With r2SCAN+D3(BJ), we obtain for a 2D form of TiS2I2 (C2/m, monoclinic) (1 monolayer) an ionization potential of 6.1 eV.
Calculations on a (101)-oriented surface of scheelite strontium tungstate (film thickness 14.8 Å) with r2SCAN+SOC yield an ionization potential of 6.2 eV.
With rev-vdW-DF2, we obtain for a (010)-oriented surface of AuScBaTe3 (P21/m, monoclinic) (film thickness 13.0 Å) an ionization potential of 4.7 eV.
Calculations on a (010)-oriented surface of K2HOBr (P21/m, monoclinic) (film thickness 8.4 Å) with TASK yield an ionization potential of 5.0 eV.
Calculations on a neutral missing W atom (v_W) (next to 3 S and 3 Se) in a sheet of SnW2S4Se2 (27 atoms/cell) with DFT-PBEsol (remark: doubtful) yield an ionization potential of 5.4 eV.
Calculations on a 2D form of digallium pentatelluride (Cmc21, orthorhombic) (2 monolayers) with rVV10 (remark: doubtful) yield an ionization potential of 5.0 eV.
With DFT-r2SCAN, we obtain for the (100) surface of BaCdBiF (P4/nmm) (6.9 Å film) an ionization potential of 3.0 eV.
As measured, ZnSe (F-43m) has an ionisation energy of 6.82 eV (vacuum-cleaved surface). Calculations on a (010)-oriented surface of zinc selenide (Pmmn, orthorhombic) (film thickness 12.3 Å) with WC yield an ionization potential of 5.6 eV.